Calculated properties

SiO2(101) surface in the α-cristobalite phase with a silanol number of 4.9 OH/nm² (single silanols), etch step (*NH)SiF2(CH3) + HCl(g) → *NH2 + SiClF2(CH3)(g) (HCl breaking the last Si-N back bond), supercell cross-section 1.63 nm² by HSE06-D3(BJ)//r2SCAN+rVV10 (remark: r2SCAN+rVV10 missed its lab check on barriers; a higher saddle may lie on the way; the saddle covers only a later part of the step) → energy barrier from the adsorbed reactants to the transition state 0.45 eV, transition-state energy relative to the separated reactants 0.09 eV, overall activation energy (maximum energy rise from any state to any later state, desorption included) 0.52 eV